Simulation summary

Formula & Symmetry & System & Method & Remark & Result \\
\hline
the reaction CHCCHCC* → CHCC* + CHC* on Al-terminated NiAl(100) & - & - & harmonic transition-state theory on RPBE//rev-vdW-DF2 & the barrier may be too low, as DFT didn't follow the whole path & base-10 logarithm of the forward reaction rate constant in s⁻¹ at 200 °C -3.5; base-10 logarithm of the forward reaction rate constant in s⁻¹ at 300 °C -0.6; base-10 logarithm of the forward reaction rate constant in s⁻¹ at 400 °C 1.4; base-10 logarithm of the per-site reverse rate constant in s⁻¹ at 300 °C and unit coverages 0.4 \\
Si(100)(2×1) with 0.5 ML NH2 and 0.5 ML H paired on each dimer, with NH2 confined to one side of the row & - & surface Si atom (bonded to N and 2 Si, and to N of the adsorbate; 1.2 Å below the adsorbate-free surface's top heavy atom) beside reacted NF3 (split into N (on Si) and 3 × F (on Si)), adsorption density 0.85 nm⁻² & HSE06 ΔSCF on r2SCAN+rVV10 geometries & other products may be lower & Si 2p3/2 BE (vs. E_vac of the adsorbate-free surface, one-point calibration to experiment) 104.59 eV; Si 2p3/2 BE shift from the substrate signal 1.24 eV \\
ZrHfO4 & Pc, No. 7 & substitutional Sr on the Hf site next to substitutional Ta on the Hf site, alloy with ordered site occupancies, energetically preferred defect structure taken separately for each charge & HSE06 hybrid DFT & not checked against measurements & relaxation volume ΔV_rel of the -1 charge state, Fermi energy at the valence band edge 10.6 Å³; relaxation volume at charge -1, Fermi level at the bottom of the conduction band 8.9 Å³; dE_f/dε_∥ ((001) biaxial strain, tension positive, charge state -1, E_F = E_VBM) -184 meV/%; strain coefficient of the formation energy for uniaxial stress along [100], tension positive, charge state q = -1, E_F = VBM -35 meV/% \\
orthorhombic HfO2 & Pca21, No. 29 & substitutional Al on the Hf site next to substitutional Sc on the Hf site, charge -1, spin 1/2, about C1 symmetry, nucleus: Hf with 7 O at 2.03 to 2.29 Å, 2.29 Å from the atom with the most spin & PBEsol on HSE06 geometries & this charge is never the stable one; the electron may be partly the host's own; the isotropic part lacks core polarization & isotropic hyperfine coupling constant of ¹⁷⁷Hf -7.37 MHz; dipolar ¹⁷⁷Hf hyperfine coupling constant T (A∥ = a_iso + 2T) -0.18 MHz \\